First-principles data

| Compound | Symmetry | Case | Functional | Remark | Result |
|---|---|---|---|---|---|
| uncovered (0001) surface of the hexagonal phase of La2O3 | - | ordered monolayer of the sulfonic acid C8H18O3S (R-SO3H → RSO3* + H*, R = octyl, H* on a surface anion), 2.99 molecules per nm², 2 per cell | BEEF-vdW on rev-vdW-DF2 geometries | this kind of calculation missed its lab check; such changes were mostly too negative; includes a rearrangement of the surface | change in work function after coating, taken as the vacuum-level step with band bending neglected -0.28 eV |
| wurtzite GaN | P63mc | Fe on Ga's site next to O on N's site, charge 0, spin 2, about Cs symmetry, nucleus: O with 3 Ga at 1.96 to 1.98 Å and 1 Fe at 2.20 Å, part of the defect, 2.2 Å from the atom with the most spin | HSE06 hybrid DFT | - | N_p↑ − N_p↓ in the atom's PAW sphere 0.025 electrons |
| the gas-phase dissociative electron attachment e⁻ + Te(NH2)(NHtBu) → Te(NH2)⁻ + NHtBu | - | - | ωB97M-V//ωB97X-D3(BJ) | not checked against measurements | thermodynamic energy threshold E_thr at 0 K 0.58 eV |
| rutile TiO2 | P4_2/mnm | V_O–F_O pair, charge +3, atom: Ti with 4 O at 1.76 to 1.91 Å and 1 F at 2.07 Å, 2.1 Å from the defect | r2SCAN meta-GGA | - | Ti Bader charge q (ground state) 2.27 e; Δq_Bader(Ti) relative to the pristine bulk -0.07 e |